Computed values

Compound	Space group	Functional	Remark	Energy of mixing from NaSr2InBr6 and NaSr2InI6 in the R3 structure [meV/atom]
NaSr2InI4Br2	P1	PBEsol+D3	doubtful: it includes the strain energy of another functional's geometry	5.037